compound & symmetry & system & theory & remark & result \\
\hline
monoclinic Na$_2$Ga$_2$OSe$_3$ & C2, no. 5 & - & MACE-MPA-0+D3(BJ) (machine-learned potential) & without LO-TO splitting & highest Γ-point phonon frequency 598 cm^-1 \\
trigonal SnGe & P3m1, no. 156 & - & AM05 & - & atomic volume 28.9 A^3/atom \\
trigonal Cu$_2$Al$_3$ & P$\bar{3}$m1, no. 164 & +3.6% shear deformation between [11$\bar{2}$0] and [0001] & EAM (force field) & without LO-TO splitting & highest Γ-point phonon frequency 408 cm^-1 \\
rhombohedral InGa$_3$P$_2$As$_2$ & R3m, no. 160 & +3.38% shear deformation between [0001] and [1$\bar{1}$00] & DFT-PBEsol & - & lowest zone-center optical phonon frequency (negative if imaginary) 39.57 cm^-1 \\